First-principles data

Co3Ga3O8 in R-3m; DFT-r2SCAN; bulk modulus 208 GPa
rhombohedral ZrPt3 in R-3m; r2SCAN+rVV10; bulk modulus 250 GPa